Simulation summary

When B2H6 adsorbed on a-HfO2 with a surface OH coverage of 6.7 per nm² (1.19 nm² surface unit cell) is calculated with transition-state theory on HSE06-D3(BJ)//r²SCAN+rVV10 (remark: not checked against measurements; one patch of a glass that a learned potential made), the molecular desorption activation energy from the local Arrhenius slope at 250 °C is 0.53 eV, the lg(k_des/s⁻¹), molecular desorption, T = 150 °C is 8.9, the lg(k_des/s⁻¹), molecular desorption, T = 250 °C is 10.2, the lg(k_des/s⁻¹), molecular desorption, T = 350 °C is 11.0 and the lg(k_des/s⁻¹), molecular desorption, T = 450 °C is 11.5.